First-principles data

With PET-OMat-S (machine-learned potential), we obtain for cubic Cs₂CdHgCl₆ [Fm3̄m] a formation energy of -1.49 eV atom⁻¹.

With DFT (PBEsol), we obtain for a neutral missing K atom in cubic K₂TaNbO₆ [Fm3̄m] (simulation box of 40 atoms) a calculated largest spacing between adjacent energy levels near the Fermi level of 1.966 eV and a calculated energy gap between occupied and unoccupied states of 0.000 eV. Measurements on undoped KTa0.5Nb0.5O3 (alloy) find a band gap of 3.6 eV.